[optB88-vdW//rev-vdW-DF2] the reaction Ru(Me-amd)2* → Ru(CH3NC(CH3)NCH2)(Me-amd)* + H* on Ru(10-11), Me-amd: N,N'-dimethylacetamidinate (remark: the same calculation in rev-vdW-DF2 missed its lab check): transition-state energy relative to the adsorbed reactant = 0.75 eV